First-principles data

Formula  Symmetry  Case  Theory  Remark  Result
Ag2HgGeS2Se2  Fmm2  -  WC  without LO-TO splitting  highest phonon wavenumber at q = 0 (without LO–TO splitting) 345 1/cm
Rb2AcBiS4  P2/m  at 4 GPa  PBEsol+SOC  -  computed electronic band gap 1.68 eV